Calculated properties

[r2SCAN] TiW2 (space group P-3m1, #164): density = 14.44 g/cm³, formation energy with respect to competing phases = 9 meV per atom, crystal binding energy relative to isolated atoms = 6.94 eV/atom, DOS at the Fermi level = 0.77 per eV per atom
[r2SCAN] AgCu2SbSe4 (space group I-42m, #121), (110) slab: surface energy = 0.30 J/m^2
[r²SCAN+rVV10] Li2GeVO5 (space group P4/nmm): theoretical direct band gap = 1.56 eV
[HSE06, as a correction to r²SCAN] wolframite-type ScTaO4 (space group P2/c), (010) surface: HSE06 electron affinity = 2.35 eV, ionization energy I from DFT-HSE06 = 8.18 eV